We ran r2SCAN+SOC on Ti5Se4(001) surface in I4/m (6.9 Å film) and found that its workfunction is 3.79 eV. We ran r2SCAN on SrCu(11-20) surface in R-3m (6.4 Å film) and found that its workfunction is 2.87 eV. We ran HSE06 on In6Ga2Bi(010) surface in C2/m (9.4 Å film) and found that its workfunction is 3.98 eV. We ran mBEEF on Cl substituting for Se (site 1 of 3) in a sheet of In6TeS2Se3 (16.7% Cl) (remark: doubtful) and found that its workfunction is 4.04 eV. We ran LDA on TaIr3(0001) surface in R-3m (4.5 Å film) and found that its workfunction is 4.73 eV. When TaNb4Mn5(110) surface in P4/mmm (8.6 Å film) is calculated with PBEsol, the workfunction is 4.59 eV. We ran HISS on LaCuIn2(001) surface in Cmcm (10.9 Å film) and found that its workfunction is 4.18 eV. We ran PBEsol on AgCu(001) surface in P21/m (12.0 Å film) and found that its workfunction is 4.49 eV.